BEEF-vdW run on Sn₆CuAu₃Ni₂ (P-31m, No. 162), Li_Au (next to 2 Ni and 6 Sn), 1 in 9 finished: average DOS within approximately ±0.4 eV of the Fermi level = 0.447 states/eV per atom